DFT results

Formula; Symmetry; System; Functional; Remark; Result
Tl; Fm-3m; r2SCAN structure; LAK; the lattice has imaginary phonons at 295 K in one or more functionals; product of bulk resistivity and electron mean free path, ρ₀λ, for constant mean free path 8.01 ×10⁻¹⁶ Ω m²
reaction C6H6* → cyclo[CCHCHCHCHCH]* + H* on Si-terminated tetragonal MoSi2(112); -; -; harmonic transition-state theory on RPBE//rev-vdW-DF2; the reactant is unbound in this method, so this means little; "decadic logarithm of the forward rate coefficient in s⁻¹ at 200 °C 6.5; decadic logarithm of the forward rate coefficient in s⁻¹ at 300 °C 7.9; decadic logarithm of the forward rate coefficient in s⁻¹ at 400 °C 8.9"
gas-phase reaction Cr(CO)5(PEt3) → Cr(CO)5 + PEt3; -; -; a collision-limit estimate on PBE0-D3(BJ); not checked against measurements; "log10(k∞,max/s⁻¹) at 200 °C -4.4; log10(k∞,max/s⁻¹) at 300 °C -0.1; log10(k∞,max/s⁻¹) at 400 °C 2.9"
amorphous InGaZnO4; -; "O atom (bonded to 1 In, 1 Ga and 1 Zn; 3.67 Å from the defect) at interstitial H (charge +1; as a hydroxyl; nearest metals Ga at 2.4 Å, Ga at 2.6 Å, In at 2.7 Å, In at 2.8 Å and In at 2.8 Å)"; LAK on r2SCAN geometries; "such values missed their lab check; a learned potential made the glass"; electric quadrupole coupling constant C_Q of the O-17 nucleus 5.05 MHz